Computed values

Cu<sub>2</sub>In<sub>2</sub>O<sub>5</sub> (space group Pna2<sub>1</sub>) by HSE06 → theoretical minimum direct band gap 2.54 eV
Tb<sub>5</sub>Si<sub>3</sub>C (space group P6<sub>3</sub>/mcm) by r²SCAN → CIELAB lightness L* 74, CIE a* -5, CIE b* 3, chroma in the CIE L*a*b* colour space 6
MgTa<sub>4</sub>Se<sub>8</sub> (space group P6<sub>3</sub>/mmc) by r²SCAN → interband ε<sub>2</sub> averaged over 800–2500 nm 4.6
RbPbAuS2 (space group Cmme) by r²SCAN+rVV10 shifted to the HSE06 gap → theoretical onset energy in excess of the band gap E<sub>g</sub> 0.59 eV, E<sub>onset</sub> (direct absorption, α = 10/μm) 2.89 eV, optical absorption coefficient for vertical transitions at a wavelength of 589 nm 0.64 per μm, ideal solar cell efficiency η (thickness L = 0.5 μm, direct absorption) 10.9 %